First-principles data

formula	space group	method	occupation n_4p per Ga atom	centre of gravity of the occupied Ga 4p states with respect to the Fermi energy [eV]	occupation n_3p per Al atom	centre of gravity of the occupied Al 3p states with respect to the Fermi energy [eV]
rhombohedral AlGa2PdSc4	R-3m	r2SCAN meta-GGA	2.6	-2.62	2.3	-2.80